Calculated properties

Task: estimate the DFT-r2SCAN result for La3Pd2Ga9 (Immm).
Answer: energy of formation -0.7 eV per atom

Task: estimate the r2SCAN+rVV10 result for Rb2CdPH (P21/m).
Answer: calculated band gap 1.9 eV

Task: estimate the DFT-r2SCAN result for VZn2In (P4/mmm).
Answer: reflectance (450 nm) 49 %, reflectance (550 nm) 52 %, reflectance (633 nm) 52 % and reflectance (650 nm) 52 %

Task: estimate the DFT-r2SCAN result for Y2Fe2B2CN (P4mm).
Answer: largest spin moment within a sphere 2.18 μB

Q: What does DFT-r2SCAN give for LiGdW2O8 (P-1)?
A: The quadrupole coupling size (Gd) is 203 MHz and the highest NQR line (Gd) is 110 MHz.

Q: What does DFT-r2SCAN give for MoZn5 (Cmmm)?
A: The elastic constant (C44) is 84.0 GPa, the elastic constant (C55) is 88.4 GPa and the elastic constant (C66) is 82.3 GPa.

Q: What does r2SCAN+rVV10 give for La3Pd3Bi4 (I-43d)?
A: The mean Bader basin volume (La) is 22.8 Å³, the mean Bader basin volume (Pd) is 22.3 Å³ and the mean Bader basin volume (Bi) is 31.8 Å³.

Q: What does DFT-r2SCAN give for Tb3Os (Pnma)?
A: The plasma frequency is 2.05 eV, the rms Fermi velocity is 2.61 ×10⁵ m/s, the resistivity times mean free path is 33.3 ×10⁻¹⁶ Ω m², the lowest plasma frequency is 1.99 eV, the highest plasma frequency is 2.13 eV and the resistivity times mean free path along best axis is 31.9 ×10⁻¹⁶ Ω m².

Task: estimate the DFT-r2SCAN result for VPd4Al (P4/mmm) (remark: With all its spins parallel, the crystal lies 53 meV per spin above this order in r2SCAN, which is far more than in the model. So its spins don't follow the model, and none of these values can be relied on).
Answer: mean spins with what they induce (V) 2.25 μB

Task: estimate the DFT-r2SCAN result for SrRhZn3 (C2/m).
Answer: colour CIELAB (L*) 80, colour CIELAB (a*) 1, colour CIELAB (b*) 4 and colour CIELAB (C*) 4

Task: estimate the r2SCAN+rVV10 result for C15H15MnN5O4 (P-1).
Answer: electrons per atom (filled shells, Mn 3d) 5.2, band centre from the valence band top (filled shells, Mn 3d) -1.62 eV, electrons per atom (filled shells, C 2p) 2.6, band centre from the valence band top (filled shells, C 2p) -5.89 eV, electrons per atom (filled shells, O 2p) 4.7 and band centre from the valence band top (filled shells, O 2p) -4.29 eV

Q: What does DFT-r2SCAN give for Hf3N2 (R-3c)?
A: The quadrupole coupling size (N) is 0.440 MHz and the highest NQR line (N) is 0.330 MHz.